Computed values

orthorhombic AgAlO₂ was studied in MACE-MPA-0 (machine-learned potential), where its heat of formation equals -2.03 eV per atom.
Within SCAN, HfMo₂Se₈ (P3̄m1) is found to have a directional harmonic mean hole mass ⟨1/mh*⟩⁻¹ of 0.547 m0.
Hf₄CoGa₃ (Pmm2) was studied in r2SCAN, where its mass density equals 11.51 g cm⁻³, its mean NN distance equals 2.586 Å, its cell parameter a equals 3.721 Å, its cell length b equals 3.795 Å, its cell length c equals 10.03 Å and its avg. NN distance at the Hf site (7 neighbors) equals 2.799 Å.
Within LDA, Sr₂MnBr₆ (R3̄) is found to have a total magnetic moment per atom of 0.56 Bohr magnetons per atom.
Within r2SCAN50, Li₂ZnTi₃O₈ (P2₁3) ((001) biaxial strain, ε = +1.6%) is found to have a theoretical band-gap energy of 8.44 eV.
Cd6MgZnS6Se2 (Fmm2) (+3.6% biaxial strain in the (010) plane) was studied in PET-MAD-S 1.6 (machine-learned potential), where its average volume per atom equals 26.0 Å^3/atom.
Within PBEsol, HgZn₂Te₃ (Imm2) is found to have an average electron effective mass of 0.04 m0.
Ti₂VSi₂ (P4/mbm) was studied in PET-OMAD-S (machine-learned potential), where its heat of formation equals -0.78 eV per atom.
Pt₅Cu₂Al₇ (Cmmm) ((001) biaxial strain, ε = -2.4%) was studied in r2SCAN, where its density of electronic states g(E) within roughly 0.4 eV on either side of the Fermi level equals 0.239 states/eV per atom and its average in-plane stress (tensile positive) equals -4.133 GPa.
Within r2SCAN, IrRu7 (Fm-3m) (+0.75% shear strain between [110] and [001]) is found to have a density of electronic states g(E) within roughly 0.2 eV on either side of the Fermi level of 0.964 states/eV per atom, a strain-induced change in total energy of 0.656 meV per atom and a tangential stress of 2.023 GPa.
BiMoN₂ (R3̄m) was studied in mBEEF, where its average volume per atom equals 14.1 Å^3/atom.
Within HISS, IrAl₈ (I4/mmm) ((110) biaxial strain, ε = -1.5%) is found to have a density of electronic states g(E) within roughly 0.2 eV on either side of the Fermi level of 0.344 states/eV per atom, a strain-induced change in total energy of 5.205 meV per atom and an average in-plane stress (tensile positive) of -3.864 GPa.
Within r2SCAN, TaNb₃Ni₈Cu₄ (Fmm2) (under an applied pressure of 2.5 GPa) is found to have a maximum distance from Ni to its first-shell neighbors of 2.634 Å and a volume strain εV of -1.126 %.
Within r2SCAN, VBr₂Cl (Ama2) (with the lattice vectors of TiBr₂Cl) is found to have a density of electronic states g(E) within roughly 0.2 eV on either side of the Fermi level of 0.476 states/eV per atom, a spin polarisation of the electronic states near the Fermi level of 100 % and a maximum site-projected spin moment of 1.854 μ_B.
Within MACE-MPA-0 (machine-learned potential), Ca₂TiGeO₆ (I4/m) is found to have a heat of formation of -2.85 eV per atom.
Within r2SCAN, PtAlIn (P4/nmm) (+2.25% uniaxial deformation along [100], cell otherwise fixed) is found to have a mean NN distance of 2.639 Å, a shortest Al–neighbor distance in the first coordination shell of 2.551 Å and a maximum distance from Al to its first-shell neighbors of 2.577 Å.
Nb₃Ru₅Ni₄ (Pmmm) was studied in PET-MAD-S 1.6 (machine-learned potential), where its average volume per atom equals 13.5 Å^3/atom.
Within PBEsol, CaPb2Te3 (P-3m1) (on the lattice of SrPb2Te3) is found to have a B0 of 35 GPa.
Within PBEsol, Mn₄Co₂GaSi (P4̄m2) ((001) biaxial strain, ε = +1.2%) (remark: doubtful) is found to have a theoretical band-gap energy of 0.00 eV.
MgSc₂Co (P4/mmm) was studied in PBEsol, where its heat of formation equals -0.23 eV per atom.
Within r2SCAN, Au₅AgSb (P4/mmm) ((100) biaxial strain, ε = -3%) is found to have an average volume per atom of 19.4 Å^3/atom.
Hf2Al (Cmcm) was studied in WC, where its density of electronic states g(E) within roughly 0.2 eV on either side of the Fermi level equals 0.794 states/eV per atom.
Ba2TiOS3 (Immm) was studied in PBEsol, where its wavenumber of the lowest-lying optical phonon at the Brillouin zone centre (negative if imaginary) equals -373.5 cm^-1.
Within mBEEF, BaFeN₃ (Pmc2₁) is found to have a density of electronic states g(E) within roughly 0.2 eV on either side of the Fermi level of 0.205 states/eV per atom.